Calculated properties

compound	space group	case	method	result
MoSTe	#160	+2.4% (0001) biaxial strain	rev-vdW-DF2	calculated lowest direct band-gap energy E_dir 1.145 eV
N2OTi2	#36	-	HSE06	calculated energy gap 3.3 eV